| compound | space group | system | functional | remark | result |
|---|---|---|---|---|---|
| monoclinic HfO2 | - | vanadium-on-Hf substitution, total spin moment of 2 μB in the -1 charge state and 3 μB in the -2 charge state | DFT-r2SCAN | such values missed their lab check | Franck–Condon relaxation energy in charge state -1 after a vertical transition from charge state -2 0.99 eV; dimensionless Huang–Rhys coupling constant S for the defect relaxing in charge state -1 from its charge -2 geometry 22; effective vibrational energy ħΩ of the charge -1 state along the -1/-2 configuration coordinate 37 meV; effective vibrational energy ħΩ of the charge -2 state along the -1/-2 configuration coordinate 34 meV |
| 4H-SiC | P6_3mc | Pd-on-Si substitution (Pd(Si)), at a hexagonal (h) Si lattice site, total spin moment 3 μB in the -1 charge state and 2 μB in the -2 charge state | DFT-r2SCAN | such values missed their lab check | Franck–Condon relaxation energy in charge state -1 after a vertical transition from charge state -2 0.24 eV; dimensionless Huang–Rhys coupling constant S for the defect relaxing in charge state -1 from its charge -2 geometry 3.3; effective vibrational energy ħΩ of the charge -1 state along the -1/-2 configuration coordinate 58 meV; Franck–Condon relaxation energy in charge state -2 after a vertical transition from charge state -1 0.24 eV; dimensionless Huang–Rhys coupling constant S for the defect relaxing in charge state -2 from its charge -1 geometry 3.3; effective vibrational energy ħΩ of the charge -2 state along the -1/-2 configuration coordinate 59 meV |
| w-AlN | - | Ni-on-Al substitution (Ni(Al)), total spin moment of 3 μB in the 0 charge state and 2 μB in the -1 charge state | HISS | such values missed their lab check | Franck–Condon relaxation energy in charge state 0 after a vertical transition from charge state -1 0.73 eV; dimensionless Huang–Rhys coupling constant S for the defect relaxing in charge state 0 from its charge -1 geometry 8.5; effective vibrational energy ħΩ of the charge 0 state along the 0/-1 configuration coordinate 79 meV; Franck–Condon relaxation energy in charge state -1 after a vertical transition from charge state 0 0.76 eV; dimensionless Huang–Rhys coupling constant S for the defect relaxing in charge state -1 from its charge 0 geometry 9.0; effective vibrational energy ħΩ of the charge -1 state along the 0/-1 configuration coordinate 77 meV |
| alpha-Al2O3 | R-3c | interstitial C, net spin 0 μB at charge +4 and 1 μB at charge +3, in a metastable form at charge +4 | HISS | the same atoms are lower as another defect; an unsure charge correction; such values missed their lab check | Franck–Condon relaxation energy in charge state +4 after a vertical transition from charge state +3 2.28 eV; dimensionless Huang–Rhys coupling constant S for the defect relaxing in charge state +4 from its charge +3 geometry 30; effective vibrational energy ħΩ of the charge +4 state along the +4/+3 configuration coordinate 72 meV; Franck–Condon relaxation energy in charge state +3 after a vertical transition from charge state +4 2.43 eV; dimensionless Huang–Rhys coupling constant S for the defect relaxing in charge state +3 from its charge +4 geometry 29; effective vibrational energy ħΩ of the charge +3 state along the +4/+3 configuration coordinate 81 meV |
| Si-I | - | Al substitutional neighboring an Au substitutional (Al(Si)–Au(Si)), total spin moment of 1 μB in the +1 charge state and 2 μB in the 0 charge state | DFT-r2SCAN | the spin is unsure; depends on the cell's size; such values missed their lab check | Franck–Condon relaxation energy in charge state +1 after a vertical transition from charge state 0 0.02 eV; dimensionless Huang–Rhys coupling constant S for the defect relaxing in charge state +1 from its charge 0 geometry 1.3; effective vibrational energy ħΩ of the charge +1 state along the +1/0 configuration coordinate 15 meV; Franck–Condon relaxation energy in charge state 0 after a vertical transition from charge state +1 0.03 eV; dimensionless Huang–Rhys coupling constant S for the defect relaxing in charge state 0 from its charge +1 geometry 1.6; effective vibrational energy ħΩ of the charge 0 state along the +1/0 configuration coordinate 18 meV |
| diamond-cubic Ge | Fd-3m | Hg substitutional (Hg(Ge)), total spin moment of 2 μB in the 0 charge state and 1 μB in the -1 charge state | DD-r2SCAN | the spin is unsure; depends on the cell's size; such values missed their lab check | Franck–Condon relaxation energy in charge state 0 after a vertical transition from charge state -1 0.03 eV; dimensionless Huang–Rhys coupling constant S for the defect relaxing in charge state 0 from its charge -1 geometry 2.4; effective vibrational energy ħΩ of the charge 0 state along the 0/-1 configuration coordinate 13 meV; Franck–Condon relaxation energy in charge state -1 after a vertical transition from charge state 0 0.04 eV; dimensionless Huang–Rhys coupling constant S for the defect relaxing in charge state -1 from its charge 0 geometry 2.6; effective vibrational energy ħΩ of the charge -1 state along the 0/-1 configuration coordinate 14 meV |
| wurtzite GaN | - | interstitial Ir (Ir(i)), total spin moment of 1 μB in the 0 charge state and 0 μB in the -1 charge state | DD-r2SCAN | such values missed their lab check | Franck–Condon relaxation energy in charge state 0 after a vertical transition from charge state -1 0.60 eV; dimensionless Huang–Rhys coupling constant S for the defect relaxing in charge state 0 from its charge -1 geometry 15; effective vibrational energy ħΩ of the charge 0 state along the 0/-1 configuration coordinate 34 meV; Franck–Condon relaxation energy in charge state -1 after a vertical transition from charge state 0 0.66 eV; dimensionless Huang–Rhys coupling constant S for the defect relaxing in charge state -1 from its charge 0 geometry 16; effective vibrational energy ħΩ of the charge -1 state along the 0/-1 configuration coordinate 35 meV |
| ZnGaInO4 | P2/m | Pt-on-Ga substitution (Pt(Ga)), no cation disorder, net spin moment per supercell 1 μB in charge state +2 and 0 μB in charge state +1 | DFT-HSE06 | such values missed their lab check | Franck–Condon relaxation energy in charge state +2 after a vertical transition from charge state +1 0.85 eV; dimensionless Huang–Rhys coupling constant S for the defect relaxing in charge state +2 from its charge +1 geometry 27; effective vibrational energy ħΩ of the charge +2 state along the +2/+1 configuration coordinate 25 meV; Franck–Condon relaxation energy in charge state +1 after a vertical transition from charge state +2 1.00 eV; dimensionless Huang–Rhys coupling constant S for the defect relaxing in charge state +1 from its charge +2 geometry 31; effective vibrational energy ħΩ of the charge +1 state along the +2/+1 configuration coordinate 27 meV |
| alpha-quartz SiO2 | P3221 | vacancy of O, net spin 0 μB at charge +2 and 1 μB at charge +1 | DFT-r2SCAN | one charge is never the lowest (negative U); such values missed their lab check | Franck–Condon relaxation energy in charge state +2 after a vertical transition from charge state +1 2.19 eV; Franck–Condon relaxation energy in charge state +1 after a vertical transition from charge state +2 2.74 eV |
| c-In2O3 | - | Cr-on-In substitution (Cr(In)), In site with 6 O ligands, mean bond length 2.19 Å, net spin moment 1 μB when the charge is +2 and 2 μB when it is +1 | HISS | such values missed their lab check | Franck–Condon relaxation energy in charge state +2 after a vertical transition from charge state +1 1.14 eV; dimensionless Huang–Rhys coupling constant S for the defect relaxing in charge state +2 from its charge +1 geometry 30; effective vibrational energy ħΩ of the charge +2 state along the +2/+1 configuration coordinate 34 meV; Franck–Condon relaxation energy in charge state +1 after a vertical transition from charge state +2 1.45 eV; dimensionless Huang–Rhys coupling constant S for the defect relaxing in charge state +1 from its charge +2 geometry 43; effective vibrational energy ħΩ of the charge +1 state along the +2/+1 configuration coordinate 31 meV |
| CuAu-I ordered In0.5Ga0.5As | P-4m2 | Pt-on-Ga substitution (Pt(Ga)), total spin moment of 1 μB in the 0 charge state and 0 μB in the -1 charge state | HISS | such values missed their lab check | Franck–Condon relaxation energy in charge state 0 after a vertical transition from charge state -1 0.20 eV; dimensionless Huang–Rhys coupling constant S for the defect relaxing in charge state 0 from its charge -1 geometry 19; effective vibrational energy ħΩ of the charge 0 state along the 0/-1 configuration coordinate 10 meV; Franck–Condon relaxation energy in charge state -1 after a vertical transition from charge state 0 0.17 eV; dimensionless Huang–Rhys coupling constant S for the defect relaxing in charge state -1 from its charge 0 geometry 17; effective vibrational energy ħΩ of the charge -1 state along the 0/-1 configuration coordinate 9 meV |
| hexagonal La2O3 | - | Mn-on-La substitution (Mn(La)), total spin moment of 4 μB in the 0 charge state and 5 μB in the -1 charge state | DFT-r2SCAN | such values missed their lab check | Franck–Condon relaxation energy in charge state 0 after a vertical transition from charge state -1 1.59 eV |